DFT results

With r2SCAN, we obtain for B4BeSiZr3 (P-6) a crystal density of 5.61 g/cm3, an energy relative to competing phases of 114 meV per atom, a cohesive energy Ec of 6.45 eV atom⁻¹ and a DOS at the Fermi level of 0.10 per eV per atom.
Calculations on AsP2Ru3Ti3 (P3) with r²SCAN+rVV10 yield a crystal density of 7.70 g/cm3, an energy relative to competing phases of 22 meV per atom, a cohesive energy Ec of 6.00 eV atom⁻¹ and a DOS at the Fermi level of 0.81 per eV per atom.
Calculations on α-P3N5 (C2/c) with r2SCAN yield a crystal density of 2.74 g/cm3, an energy relative to competing phases of -158 meV per atom and a cohesive energy Ec of 4.68 eV atom⁻¹. Measurements on P3N5 (α) find a density of 2.77 g/cm³.
Calculations on Bi2La3Se4Sr3 (P-3m1) with rev-vdW-DF2 yield a crystal density of 6.14 g/cm3, an energy relative to competing phases of 24 meV per atom and a DOS at the Fermi level of 0.27 per eV per atom.